1. Im-3m Fe(110) with a Pca21 HfO2(110) overlayer: r2SCAN+rVV10 (remark: this method missed its lab check) film material's bulk static relative permittivity normal to the interface 20.6, bulk ε∞,zz of the film material (z along the film normal) 4.78
2. P63mc AlN(10-10) on Pm-3m RuAl(100): r2SCAN+rVV10 (remark: this method missed its lab check) film material's bulk static relative permittivity normal to the interface 7.74, bulk ε∞,zz of the film material (z along the film normal) 4.19
3. Fm-3m Pt(111) with a Pca21 ZrO2(110) overlayer: r2SCAN+rVV10 (remark: this method missed its lab check) film material's bulk static relative permittivity normal to the interface 24.4, bulk ε∞,zz of the film material (z along the film normal) 5.11
4. P-6m2 WC(11-20) with a Pca21 ZrO2(210) overlayer: r2SCAN+rVV10 (remark: this method missed its lab check) film material's bulk static relative permittivity normal to the interface 22.7, bulk ε∞,zz of the film material (z along the film normal) 5.02
5. Pm-3m NiAl(110) with a Pnma SrZrO3(001) overlayer: r2SCAN+rVV10 (remark: this method missed its lab check) film material's bulk static relative permittivity normal to the interface 31.2, bulk ε∞,zz of the film material (z along the film normal) 4.29
6. I41/amd Mo2N(001) with a Pnma SrZrO3(010) overlayer: r2SCAN+rVV10 (remark: this method missed its lab check) film material's bulk static relative permittivity normal to the interface 36.0, bulk ε∞,zz of the film material (z along the film normal) 4.25
7. P-6m2 WC(10-11) with a Fm-3m BaF2(111) overlayer: r2SCAN+rVV10 (remark: this method missed its lab check) film material's bulk static relative permittivity normal to the interface 7.33, bulk ε∞,zz of the film material (z along the film normal) 2.30
8. Pm-3m RuAl(100) with a P4/nmm LaOBr(001) overlayer: r2SCAN+rVV10 (remark: this method missed its lab check) film material's bulk static relative permittivity normal to the interface 11.1, bulk ε∞,zz of the film material (z along the film normal) 4.27
9. Im-3m Nb(100) with a P42/mnm MgF2(100) overlayer: r2SCAN+rVV10 (remark: this method missed its lab check) film material's bulk static relative permittivity normal to the interface 5.29, bulk ε∞,zz of the film material (z along the film normal) 1.96
10. Pm-3m FeCo(110) with a Fm-3m HfO2(110) (distorted by relaxation) overlayer: r2SCAN+rVV10 (remark: this method missed its lab check) film material's bulk static relative permittivity normal to the interface 31.9, bulk ε∞,zz of the film material (z along the film normal) 4.93
11. Fm-3m Al(110) with a R-3c LaAlO3(10-14) (distorted by relaxation) overlayer: r2SCAN+rVV10 (remark: this method missed its lab check) film material's bulk static relative permittivity normal to the interface 26.4, bulk ε∞,zz of the film material (z along the film normal) 4.42
12. P63/mmc Ti(0001) with a Pca21 ZrO2(210) overlayer: r2SCAN+rVV10 (remark: this method missed its lab check) film material's bulk static relative permittivity normal to the interface 22.7, bulk ε∞,zz of the film material (z along the film normal) 5.02
13. Fm-3m Pt(110) with a Pm-3m LaAlO3(110) (distorted by relaxation) overlayer: r2SCAN+rVV10 (remark: this method missed its lab check) film material's bulk static relative permittivity normal to the interface 29.5, bulk ε∞,zz of the film material (z along the film normal) 4.48
14. I41/amd Mo2N(001) with a Fm-3m HfO2(111) (distorted by relaxation) overlayer: r2SCAN+rVV10 (remark: this method missed its lab check) film material's bulk static relative permittivity normal to the interface 31.9, bulk ε∞,zz of the film material (z along the film normal) 4.93
15. P21/c La2SiO5(100) on Im-3m Fe(110): r2SCAN+rVV10 (remark: this method missed its lab check) film material's bulk static relative permittivity normal to the interface 13.4, bulk ε∞,zz of the film material (z along the film normal) 3.68
16. Fm-3m Ni(100) with a R3c LiTaO3(11-20) overlayer: r2SCAN+rVV10 (remark: this method missed its lab check) film material's bulk static relative permittivity normal to the interface 37.6, bulk ε∞,zz of the film material (z along the film normal) 4.67
17. Fm-3m Ir(100) with a Pm-3m BaZrO3(100) (distorted by relaxation) overlayer: r2SCAN+rVV10 (remark: this method missed its lab check) film material's bulk static relative permittivity normal to the interface 50.1, bulk ε∞,zz of the film material (z along the film normal) 4.51
18. Fm-3m HfO2(111) on monolayer MoTe2: r2SCAN+rVV10 (remark: this method missed its lab check) film material's bulk static relative permittivity normal to the interface 31.9, bulk ε∞,zz of the film material (z along the film normal) 4.93
19. P63/mmc Ti(0001) with a P42/nmc HfO2(001) (distorted by relaxation) overlayer: r2SCAN+rVV10 (remark: this method missed its lab check) film material's bulk static relative permittivity normal to the interface 16.9, bulk ε∞,zz of the film material (z along the film normal) 4.48
20. P31c Si3N4(10-10) on Pm-3m FeCo(110): r2SCAN+rVV10 (remark: this method missed its lab check) film material's bulk static relative permittivity normal to the interface 7.84, bulk ε∞,zz of the film material (z along the film normal) 4.07
21. Fm-3m NiSi2(110) with a R3c LiTaO3(11-20) overlayer: r2SCAN+rVV10 (remark: this method missed its lab check) film material's bulk static relative permittivity normal to the interface 37.6, bulk ε∞,zz of the film material (z along the film normal) 4.67
22. Im-3m Nb(110) with a Fd-3m ZnGa2O4(110) overlayer: r2SCAN+rVV10 (remark: this method missed its lab check) film material's bulk static relative permittivity normal to the interface 10.5, bulk ε∞,zz of the film material (z along the film normal) 3.87
23. Pca21 ZrO2(210) on P4/mmm TiAl(101): r2SCAN+rVV10 (remark: this method missed its lab check) film material's bulk static relative permittivity normal to the interface 22.7, bulk ε∞,zz of the film material (z along the film normal) 5.02
24. Fm-3m Pd(110) with a Fm-3m CaF2(110) overlayer: r2SCAN+rVV10 (remark: this method missed its lab check) film material's bulk static relative permittivity normal to the interface 7.05, bulk ε∞,zz of the film material (z along the film normal) 2.20